* Sr₆Ni₄Ga₂O₁₇ in P-1, element: O, temperature: 1200, vacancies: 0: PET-MAD corrected by r²SCAN+U, by classical dynamics log10 tracer self-diffusion coefficient of oxygen at 1200 K with no defects introduced (DFT-corrected force-field MD, value or upper bound) -5.98 cm²/s, log₁₀ σ_O (ionic, 1200 K, perfect crystal, MD with DFT-corrected potential, value or upper limit) -0.11 S/cm, Ea for O diffusion (perfect lattice, DFT-corrected MLIP-MD) 0.16 eV